DFT results

At the PBEsol ΔSCF on r²SCAN+rVV10 geometries level, a surface W atom (bonded to H and 10 W, and to Si of the adsorbate; level with the adsorbate-free surface's top heavy atom; one of 4 alike) beside intact adsorbed Si2H6 on pristine W(110) (coverage = 0.88/nm2) (remark: its lab check passed, but had no case like this; partly dissociated, with a bond stretched by over 18%; at best metastable, as a reacted form is lower) shows a BE(W 4f7/2) relative to the Fermi edge with single-line experimental calibration of 31.08 eV and a W 4f7/2 binding energy shift relative to the substrate peak of -0.32 eV.